UCr2 [Fd-3m]; optPBE-vdW; calculated band gap 0.00 eV
Cu2SrSnSe4 [I-42m, no. 121]; HSE06 hybrid DFT; calculated band gap 1.04 eV